{"compound": "Ta2Nb2As3P5", "space_group": "P1", "method": "optB88-vdW", "remark": "doubtful: it includes the strain energy of another functional's geometry", "ΔE_mix vs. Cm TaNbAs4 and Cm TaNbP4 [meV/atom]": 18.57}
{"compound": "Ta2Nb2As7P", "space_group": "P1", "method": "HSE06", "remark": "doubtful: it includes the strain energy of another functional's geometry", "ΔE_mix vs. Cm TaNbAs4 and Cm TaNbP4 [meV/atom]": 7.847}